Calculations on Sc4RhNi2 (R-3m, #166) with WC yield a D(E) averaged from about 0.4 eV below to about 0.4 eV above E_F of 0.697 states/eV per atom.
With PBEsol, we obtain for the neutral V_Ag defect in Ba3MgAg2 (P4/mmm, #123) (calculated in a cell of 24 atoms) a D(E) averaged from about 0.4 eV below to about 0.4 eV above E_F of 0.910 states/eV per atom.
With LDA, we obtain for the Pd_Ag defect (site 1 of 2) in Ag4Al5 (P-1, #2) (1/16 substitution) a D(E) averaged from about 0.4 eV below to about 0.4 eV above E_F of 0.321 states/eV per atom.
With HSE06, we obtain for the Mn_Ti defect in Ti3Zn3N (Fd-3m, #227) (1/12 substitution) a D(E) averaged from about 0.4 eV below to about 0.4 eV above E_F of 0.364 states/eV per atom, a spin polarisation in the vicinity of the Fermi level of 4.12 %, a net μ_spin per cell of 2.058 μ_B and a max. atomic spin moment m_s of 3.935 μ_B.
With rev-vdW-DF2, we obtain for the Ga_Sn defect in SnPtSe4 (P-3m1, #164) (1/4 substitution) a D(E) averaged from about 0.4 eV below to about 0.4 eV above E_F of 0.219 states/eV per atom.
With optB88-vdW, we obtain for the Cd_Al defect (site 2 of 7) in MoAl4 (P1, #1) (1/24 substitution) a D(E) averaged from about 0.4 eV below to about 0.4 eV above E_F of 0.402 states/eV per atom.
With r2SCAN+SOC, we obtain for RuCoCu2Al6 (P3m1, #156) a D(E) averaged from about 0.4 eV below to about 0.4 eV above E_F of 0.387 states/eV per atom.
Calculations on W2B (I4/mcm, #140) with PBEsol yield a D(E) averaged from about 0.4 eV below to about 0.4 eV above E_F of 0.540 states/eV per atom.
With PBEsol, we obtain for the S_B defect in W2NiB2 (Immm, #71) (1/14 substitution) a D(E) averaged from about 0.4 eV below to about 0.4 eV above E_F of 0.337 states/eV per atom.
With r2SCAN+SOC, we obtain for Cr15Ge (Pm-3m, #221) (remark: doubtful: the run may have ended in a false, metastable or unconverged electronic or spin state) a D(E) averaged from about 0.4 eV below to about 0.4 eV above E_F of 0.661 states/eV per atom and a max. atomic spin moment m_s of 0.003 μ_B.
Calculations on Hf2TiSiGe (Pmc21, #26) with SCAN+rVV10 yield a D(E) averaged from about 0.4 eV below to about 0.4 eV above E_F of 0.741 states/eV per atom and a mixing enthalpy with respect to P4/mbm Hf2TiSi2 and P4/mbm Hf2TiGe2 of 2.206 meV per atom.
With MS2, we obtain for Ta2TiNb3Pt2 (C2, #5) a D(E) averaged from about 0.4 eV below to about 0.4 eV above E_F of 0.830 states/eV per atom.
With optPBE-vdW, we obtain for Fe13Co2Pt (P4/mmm, #123) a D(E) averaged from about 0.4 eV below to about 0.4 eV above E_F of 0.753 states/eV per atom, a spin polarisation in the vicinity of the Fermi level of -14.18 % and a max. atomic spin moment m_s of 2.605 μ_B.
With PBEsol, we obtain for YSc3Pt4Ag4 (Cm) a D(E) averaged from about 0.4 eV below to about 0.4 eV above E_F of 0.504 states/eV per atom and a mixing enthalpy with respect to Cmcm YPtAg and Cmcm ScPtAg of 11.58 meV per atom.
Calculations on the neutral Hf_Sc defect in ScHfN (P3m1, #156) (calculated in a cell of 27 atoms) with HSE06 yield a D(E) averaged from about 0.4 eV below to about 0.4 eV above E_F of 0.514 states/eV per atom.
Calculations on the Pb_Al defect in Ir3RhAl4 (I4/mmm, #139) (1/16 substitution) with HSE12 yield a D(E) averaged from about 0.4 eV below to about 0.4 eV above E_F of 0.179 states/eV per atom.
Calculations on FeCo4Pd5 (Pmmm, #47) with PBEsol yield a D(E) averaged from about 0.4 eV below to about 0.4 eV above E_F of 1.138 states/eV per atom, a spin polarisation in the vicinity of the Fermi level of -70.93 % and a max. atomic spin moment m_s of 2.936 μ_B.
Calculations on the Hf_V defect in A15 V3Pt (8.33% Hf doping) with vdW-DF2 yield a D(E) averaged from about 0.4 eV below to about 0.4 eV above E_F of 1.313 states/eV per atom.
Calculations on ScMnGe (P4/nmm, #129) with HSE12 yield a D(E) averaged from about 0.4 eV below to about 0.4 eV above E_F of 0.278 states/eV per atom, a spin polarisation in the vicinity of the Fermi level of -45.43 % and a max. atomic spin moment m_s of 3.930 μ_B.
Calculations on the neutral Ta_Hf defect in HfTaVC2 (R3m, #160) (calculated in a cell of 35 atoms) with r²SCAN yield a D(E) averaged from about 0.4 eV below to about 0.4 eV above E_F of 0.348 states/eV per atom.
Calculations on Sr9Al8SnSi18 (C2/m) (close pair) with PBEsol yield a D(E) averaged from about 0.4 eV below to about 0.4 eV above E_F of 0.242 states/eV per atom and a pairwise interaction energy ΔE_int (positive = repulsive) of 0.049 eV.
Calculations on the Sb_Si defect (next to 3 Co and 1 Ni) in Hf2CoNiSi2 (R3m, #160) (1/8 substitution) with LDA yield a D(E) averaged from about 0.4 eV below to about 0.4 eV above E_F of 0.978 states/eV per atom, a net μ_spin per cell of 0.006 μ_B and a max. atomic spin moment m_s of 0.001 μ_B.
Calculations on the neutral Ag_Pd defect in Ca4PdAg (P4/mmm, #123) (calculated in a cell of 24 atoms) with revTPSS yield a D(E) averaged from about 0.4 eV below to about 0.4 eV above E_F of 0.631 states/eV per atom.
Calculations on Ga4NAs3 (Amm2) with HSE06 yield a D(E) averaged from about 0.4 eV below to about 0.4 eV above E_F of 0.080 states/eV per atom.
Calculations on the neutral Va_V defect in VW2CN2 (P-6m2, #187) (calculated in a cell of 24 atoms) with HSE06 yield a D(E) averaged from about 0.4 eV below to about 0.4 eV above E_F of 0.216 states/eV per atom.
Calculations on the Cd_Al defect (next to 1 Al, 10 Fe and 3 Ga) in Fe7GaAl4 (P-3m1, #164) (1/12 substitution) with PBEsol yield a D(E) averaged from about 0.4 eV below to about 0.4 eV above E_F of 0.790 states/eV per atom, a spin polarisation in the vicinity of the Fermi level of -29.34 %, a net μ_spin per cell of 39.21 μ_B and a max. atomic spin moment m_s of 2.239 μ_B.
With HSE06, we obtain for the neutral V_Se defect (site 3 of 10) in Nb4WSe10 (Cm, #8) (calculated in a cell of 45 atoms) a D(E) averaged from about 0.4 eV below to about 0.4 eV above E_F of 0.540 states/eV per atom.
Calculations on Zr substituting for Sr in Sr4YSe5 (I4/m) (1 in 16) with PBEsol yield a D(E) averaged from about 0.4 eV below to about 0.4 eV above E_F of 0.247 states/eV per atom.
With r²SCAN, we obtain for Hf6Zn5CoN2 (Ima2, #46) (middle one of the dopant pairs) (remark: doubtful: the average over energy may be far from the value at the Fermi level itself, and can even change the other way) a D(E) averaged from about 0.4 eV below to about 0.4 eV above E_F of 0.528 states/eV per atom.
Calculations on Re substituting for In in InBi (P4/nmm) (25% Re) with PBEsol yield a D(E) averaged from about 0.4 eV below to about 0.4 eV above E_F of 0.616 states/eV per atom.
Calculations on the neutral Ca_i defect in Ca3MgIn12 (P4/mmm, #123) (calculated in a cell of 32 atoms) with HSE06 yield a D(E) averaged from about 0.4 eV below to about 0.4 eV above E_F of 0.394 states/eV per atom.
With r²SCAN, we obtain for the neutral V_C defect in Ti2CGe (R-3m, #166) (calculated in a cell of 28 atoms) a D(E) averaged from about 0.4 eV below to about 0.4 eV above E_F of 0.528 states/eV per atom.